| crystal | space group | method | RMS displacement of Sn along one axis at 298 K (r2SCAN+rVV10) [Å] |
|---|---|---|---|
| HgSn3SbAs | P21/m | r²SCAN+rVV10, harmonic | 0.1331 |